Calculated properties

Within r²SCAN+rVV10, HfCl4 adsorbed on a full inhibitor layer of dichlorodimethylsilane (bound by SiMe2Cl2 + H* → SiC2H6Cl* + HCl; 2.8 per nm²) on amorphous SiO2 with 4.1 OH/nm² (1.45 nm² cell) (remark: not checked against measurements; one patch of a glass that a learned potential made; the slab has a lower form) is found to have a molecular adsorption energy (negative if bound) of -0.47 eV. Within ωB97M-V//r²SCAN+rVV10, H2 adsorbed on a full inhibitor layer of CF3COOH (bound by CF3COOH + NH2* → C2O2F3* + NH3; 3.4 per nm²) on amorphous Si3N4 with surface densities of 4.3 NH2 and 4.3 NH per nm² (1.16 nm² cell) (remark: r2SCAN+rVV10 missed its lab check on layers' densities and losses; one patch of a glass that a learned potential made; the slab has a lower form) is found to have a molecular adsorption energy (negative if bound) of -0.13 eV. (cyclopentadienyl)tris(dimethylamido)hafnium adsorbed on a full inhibitor layer of 1,2,4-triazole (bound by triazole → C2H3N3*; 3.8 per nm²), less one molecule per cell, on bare (0001) face of ruthenium (1.57 nm² cell) was studied in rev-vdW-DF2//r²SCAN+rVV10 (remark: not checked against measurements), where its molecular adsorption energy (negative if bound) equals -1.04 eV. Tetrakis(dimethylamido)hafnium adsorbed on a full inhibitor layer of iodoethane (bound by EtI → C2H4* + I* + ½ H2; 2.7 per nm²) on bare (110) face of tungsten (1.48 nm² cell) was studied in rev-vdW-DF2//r²SCAN+rVV10 (remark: not checked against measurements), where its molecular adsorption energy (negative if bound) equals -0.67 eV.